DFT results

## monoclinic ordered Hf1.75Ti0.25Ir in #8, well-separated dopants
r²SCAN results
density of states within about 0.4 eV of the Fermi level: 0.563 states/eV per atom

## tetragonal Fe-Co-Pt compound Fe2Co3Pt5 in #123
GGA-PBEsol results
density of states within about 0.4 eV of the Fermi level: 1.058 states/eV per atom
spin polarisation near the Fermi level: -49.64 %
largest spin moment on one atom: 2.898 μB